Simulation summary

When a sheet of S7SeTi4 (+0.75% uniaxial strain along a shortest lattice vector) is calculated with DFT (LDA), the vacuum work function is 5.79 eV.